{"formula": "AlMg₂O₅Sc", "sg": "R3m", "xc": "DD-r2SCANH", "computed E_gap [eV]": 7.38}
{"formula": "CaLaCuSi2", "sg": "Cmcm", "case": "(010) surface", "xc": "r²SCAN", "surface energy per unit area [J/m2]": 0.55}
{"formula": "NO₃PSr₂", "sg": "C2/m", "xc": "an estimate of Eu²⁺'s light (r2SCAN+U ΔSCF and a learned potential's force constants, scaled to measurement)", "estimated Eu²⁺ 5d–4f emission energy [eV]": 2.32}
{"formula": "Br₄In₃Rb", "sg": "Pmmn", "case": "(001) slab", "xc": "r2SCAN+rVV10", "surface energy per unit area [J/m2]": 0.18}